Crystal & Symmetry & Functional & Width of hyperbolic range [eV] & Mean interband ε2 from 800 to 2500 nm \\
\hline
tetragonal intermetallic FeRh6Cu & P4/mmm & r2SCAN & 0.00 & 81 \\
hexagonal intermetallic Ti3Ni2In3 & P-62m & r2SCAN & 0.00 & 38 \\